We ran PBE on a neutral O(i) center in α-BaSnP2O8 (36-atom cell, from the pure elements) and found that its E_f is 1.79 eV.
When a neutral Si vacancy (site 1 of 2) in HfZrSi2O8 (space group I-4m2) (36-atom cell, from the pure elements) is calculated with MACE-MPA-0+D3(BJ) (machine-learned potential), the E_f is 14.74 eV.
When a neutral In(P) center in As2 In3 P1 (space group I-4m2) (under -1.5% of biaxial strain in the (001) plane, 30-atom cell, from the pure elements) is calculated with PBE (remark: doubtful: it includes the strain energy of another functional's geometry), the E_f is 2.42 eV.
We ran PET-OMat-S (machine-learned potential) on a neutral Si interstitial in PtPdSi2 (space group P21/m) (32-atom cell, from the pure elements) and found that its E_f is 3.79 eV.
We ran PET-OMat-S (machine-learned potential) on a neutral Ru vacancy in pyrite-type RuS2 (space group Pa-3) (24-atom cell, Ru-rich) and found that its E_f is 2.45 eV.
We ran PBE+D3(BJ) on a neutral S vacancy (site 1 of 4) in Sn4S5Se3 (space group Cm) (24-atom cell, from the pure elements) and found that its E_f is 1.78 eV.
We ran PET-MAD-S 1.6 (machine-learned potential) on a neutral Mo(W) center (site 1 of 2) in Mo1 N4 Ta1 W2 (space group P3m1) (32-atom cell, from the pure elements) and found that its E_f is -0.29 eV.
When a neutral Se vacancy in TiMoS2Se2 (space group P-6m2) (24-atom cell, from the pure elements) is calculated with PBE+D3(BJ), the E_f is 3.14 eV.